Computed values

At the r2SCAN+U+rVV10 level, orthorhombic Ni<sub>2</sub>O<sub>5</sub>Sr<sub>3</sub> [Immm, no. 71] shows a shear modulus of elasticity of 79 GPa and a Young's modulus of 196 GPa.